PBEsol run on AsBa₂GeN [P2₁/m, #11], (0 1 0) face, 10.4 Å thin film finished: surface energy = 0.48 J/m²
LDA run on AgZn₄ [I4/m, #87], (1 1 0) face, 13.0 Å thin film (remark: doubtful: it includes the strain energy of another functional's geometry) finished: surface energy = 1.24 J/m²
PBEsol run on RbSr2BiO5 [Immm], (100) surface, 8.5 Å film finished: surface energy = 0.65 J/m²
HSE06 run on Ir₅W₄Zn [P4/mmm, #123], (1 0 1) face, 11.0 Å thin film (remark: doubtful: it includes the strain energy of another functional's geometry) finished: surface energy = 3.41 J/m²